First-principles data

Nb2InC in R-3m
functional: r²SCAN
formation energy: -0.48 eV atom⁻¹

V₃Te₃I in P3m1
functional: r2SCAN+D4
formation energy: -0.61 eV atom⁻¹

Sc3SiB5 in Cmcm
functional: r²SCAN
formation energy: -0.73 eV atom⁻¹

NbV₃O₁₀ in P2₁
functional: r²SCAN
formation energy: -2.57 eV atom⁻¹

V8GeSi8As7 in P4mm
functional: r²SCAN
formation energy: -0.44 eV atom⁻¹

Pa₃HfCu₂Au₆ in P6/mmm
functional: r²SCAN
formation energy: -0.41 eV atom⁻¹

Mg₂Ta₂Ru₃ in I4/mmm
functional: r²SCAN
formation energy: -0.42 eV atom⁻¹

La6WO12 in R-3
functional: r²SCAN
formation energy: -3.50 eV atom⁻¹
experiment: La6WO12 (phase not stated): formation enthalpy -3.4977 eV/atom

AgI (silver monoiodide) in I4/mmm
functional: HSE06+D3
formation energy: -0.26 eV atom⁻¹
experiment: AgI (phase not stated): formation enthalpy -61.8 kJ/mol (298 K)

Be₂TiN₂ in P6₃/mmc
functional: r²SCAN
formation energy: -1.31 eV atom⁻¹

Ba2BiSbO6 in C2/m
functional: r²SCAN
formation energy: -2.23 eV atom⁻¹

ZnSiF₆ (zinc fluosilicate) in R-3
functional: r2SCAN+rVV10
formation energy: -3.15 eV atom⁻¹

BaLa3Al4O12 in Im-3m
functional: r²SCAN
formation energy: -3.40 eV atom⁻¹

TiVO₄ in C2/m
functional: r2SCAN+U
formation energy: -2.86 eV atom⁻¹

weberite-type La₃TaO₇ in Cmcm
functional: r²SCAN
formation energy: -3.65 eV atom⁻¹

LaFe₂Si₂ in I4/mmm
functional: r²SCAN
formation energy: -0.48 eV atom⁻¹

ZrBe2 in I41/amd
functional: r²SCAN
formation energy: -0.14 eV atom⁻¹

BaSm₂PtO₅ in P4/mbm
functional: r²SCAN
formation energy: -2.92 eV atom⁻¹

GeSe (germanium(II) selenide) in Pnma
functional: LDA
formation energy: -0.23 eV atom⁻¹

Hf₈C₃N₄ in C2/m
functional: r²SCAN
formation energy: -1.52 eV atom⁻¹

Li₂Ag₆Ru₃IrO₁₂ in P312
functional: r²SCAN
formation energy: -0.92 eV atom⁻¹

Ru₉Zn₆GeSb₈ in Fm-3m
functional: r2SCAN+rVV10
formation energy: -0.25 eV atom⁻¹

Fe₃B₄ in Immm
functional: r²SCAN
formation energy: -0.15 eV atom⁻¹

Ba₂Hf₃O₈ in C2/m
functional: r²SCAN
formation energy: -3.58 eV atom⁻¹